First-principles data

DFT (PBEsol) gives Mo2NbTaP4 [Pmm2, #25] an electronic density of states near the Fermi level (within about 0.2 eV) of 0.413 states/eV per atom, a polycrystalline shear modulus in the Voigt-Reuss-Hill approximation of 137.6 GPa, a polycrystalline Young's modulus (Hill) of 341.6 GPa, a Poisson's ratio (Hill) of 0.241, a speed of sound (longitudinal, polycrystalline) of 6.987 km s⁻¹ and an isotropic aggregate V_S of 4.080 km s⁻¹.
r2SCAN meta-GGA gives La2Zn [Cmcm, #63] (on the lattice of MgLa2) an electronic density of states near the Fermi level (within about 0.2 eV) of 1.133 states/eV per atom.
MS1 predicts that VP4 [C2/c, #15] (-2.4% biaxial strain in the (100) plane) has an electronic density of states near the Fermi level (within about 0.2 eV) of 0.429 states/eV per atom.
DFT-LDA predicts that Pt2Zr3 [P-3m1, #164] has an electronic density of states near the Fermi level (within about 0.2 eV) of 1.051 states/eV per atom.
r2SCAN meta-GGA gives Cr7Ge [Pm-3, #200] (+0.5% biaxial strain in the (001) plane) an electronic density of states near the Fermi level (within about 0.2 eV) of 0.766 states/eV per atom, an E_strained − E_unstrained of 1.011 meV per atom and an avg. in-plane stress (+ = tension) of 2.715 GPa.
PBEsol+SOC gives SnPtTa6 [Pm-3, #200] (remark: doubtful: the average over energy may be far from the value at the Fermi level itself, and can even change the other way) an electronic density of states near the Fermi level (within about 0.2 eV) of 1.216 states/eV per atom.
optB88-vdW predicts that MoAl [Cmcm] has an electronic density of states near the Fermi level (within about 0.2 eV) of 0.748 states/eV per atom and a Fermi-surface average of v_F of 3.502 10⁵ m/s.
r2SCAN meta-GGA gives CoHfGe2 [P4/nmm, #129] an electronic density of states near the Fermi level (within about 0.2 eV) of 0.429 states/eV per atom.
HSE06 hybrid DFT gives FeV2NbTi2 [C2/m, #12] (-3% biaxial strain in the (100) plane) (remark: doubtful: the average over energy may be far from the value at the Fermi level itself, and can even change the other way) an electronic density of states near the Fermi level (within about 0.2 eV) of 0.466 states/eV per atom.
WC gives Mo5Ta3 [Fmmm, #69] an electronic density of states near the Fermi level (within about 0.2 eV) of 0.505 states/eV per atom.
DFT (PBEsol) gives NbCo5 [P-62m] an electronic density of states near the Fermi level (within about 0.2 eV) of 1.060 states/eV per atom, a degree of spin polarisation around E_F of -28.14 %, a polycrystalline shear modulus in the Voigt-Reuss-Hill approximation of 105.2 GPa, a polycrystalline Young's modulus (Hill) of 275.8 GPa, an elastic tensor component C11 of 370.6 GPa and an elastic tensor component C12 of 194.8 GPa.
DFT (PBEsol) gives AlGa2PSb2 [P3m1, #156] (+1.5% uniaxial strain along [1-100]) an electronic density of states near the Fermi level (within about 0.2 eV) of 0.046 states/eV per atom, an E_strained − E_unstrained of 1.458 meV per atom and a uniaxial stress σ (positive in tension) of 1.226 GPa.
DFT (PBEsol) predicts that Ag3CaSi2 [P6/mmm, #191] has an electronic density of states near the Fermi level (within about 0.2 eV) of 0.462 states/eV per atom, a polycrystalline shear modulus in the Voigt-Reuss-Hill approximation of 30.19 GPa, a polycrystalline Young's modulus (Hill) of 80.96 GPa, an elastic tensor component C11 of 121.3 GPa, an elastic tensor component C12 of 68.15 GPa and an elastic tensor component C13 of 55.61 GPa.
TM predicts that RuNi [P4/mmm, #123] (on the lattice of NiPt) has an electronic density of states near the Fermi level (within about 0.2 eV) of 1.350 states/eV per atom, a Fermi-surface average of v_F of 3.850 10⁵ m/s and a largest single-site spin moment (m_max) of 0.000 Bohr magnetons.
HISS gives AlZr4 [I4/m, #87] an electronic density of states near the Fermi level (within about 0.2 eV) of 0.951 states/eV per atom, a polycrystalline shear modulus in the Voigt-Reuss-Hill approximation of 50.38 GPa, a polycrystalline Young's modulus (Hill) of 129.1 GPa, an elastic tensor component C11 of 151.2 GPa, an elastic tensor component C12 of 72.20 GPa and an elastic tensor component C13 of 73.37 GPa.
OFR2 predicts that Ti5Ru [P4/mmm] has an electronic density of states near the Fermi level (within about 0.2 eV) of 1.317 states/eV per atom.
DFT-LDA gives Al2SnFe3 [P4/mmm, #123] an electronic density of states near the Fermi level (within about 0.2 eV) of 0.961 states/eV per atom, a degree of spin polarisation around E_F of -45.03 % and a largest single-site spin moment (m_max) of 0.633 Bohr magnetons.
LAK predicts that Ca3InO [Pm-3m] (at 4 GPa) has an electronic density of states near the Fermi level (within about 0.2 eV) of 0.617 states/eV per atom.
PBEsol+SOC gives TaTi3 [I4/mmm] an electronic density of states near the Fermi level (within about 0.2 eV) of 1.644 states/eV per atom and a Fermi-surface average of v_F of 2.655 10⁵ m/s.
BLYP gives AuInSb2 [P3m1, #156] an electronic density of states near the Fermi level (within about 0.2 eV) of 0.723 states/eV per atom and a Fermi-surface average of v_F of 4.858 10⁵ m/s.
rSCAN predicts that MgZrSb [P4/nmm] has an electronic density of states near the Fermi level (within about 0.2 eV) of 0.288 states/eV per atom.
r2SCAN meta-GGA predicts that AlB2 [P6/mmm] (+2.4% uniaxial strain along [11-20]) has an electronic density of states near the Fermi level (within about 0.2 eV) of 0.116 states/eV per atom, an E_strained − E_unstrained of 8.818 meV per atom and a uniaxial stress σ (positive in tension) of 13.39 GPa.
HSE06 hybrid DFT predicts that SnTi3 [Pm-3n, #223] has an electronic density of states near the Fermi level (within about 0.2 eV) of 1.246 states/eV per atom.
r2SCAN-L predicts that InCuNi2 [P4/mmm, #123] has an electronic density of states near the Fermi level (within about 0.2 eV) of 0.357 states/eV per atom and a Fermi-surface average of v_F of 4.315 10⁵ m/s.